Computed values

According to GGA-PBEsol, MnFeNi6 [#65] has a longest Mn–neighbour distance in the first coordination sphere of 2.492 Å.
At the GGA-PBEsol level, CrMn2Ni3P3 [Amm2] (-2% biaxial strain in the (010) plane) shows a longest Mn–neighbour distance in the first coordination sphere of 2.650 Å and an out-of-plane strain normal to (010) of 2.545 %.
According to GGA-PBEsol, Cd2MnZnTe4 [#8] (+3% uniaxial strain parallel to [100]) has a longest Mn–neighbour distance in the first coordination sphere of 2.726 Å and an average lateral strain of -0.892 %.
According to GGA-PBE, MnFe6Pt [#65] (pressure: 3 GPa) has a longest Mn–neighbour distance in the first coordination sphere of 2.486 Å and a dilatation ΔV/V of -1.794 %.
According to GGA-PBE, MnCoF4 [#35] (+1.6% uniaxial strain parallel to [010]) has a longest Mn–neighbour distance in the first coordination sphere of 2.150 Å and an average lateral strain of -0.295 %.
At the GGA-PBEsol level, MnZnS2 [#8] ((010) biaxial strain, ε = +0.75%) shows a longest Mn–neighbour distance in the first coordination sphere of 2.379 Å and an out-of-plane strain normal to (010) of -0.669 %.
At the GGA-PBEsol level, Mn2Ni4ZnGe [#12] (+2.4% uniaxial strain parallel to [001]) shows a longest Mn–neighbour distance in the first coordination sphere of 2.685 Å and an average lateral strain of -0.866 %.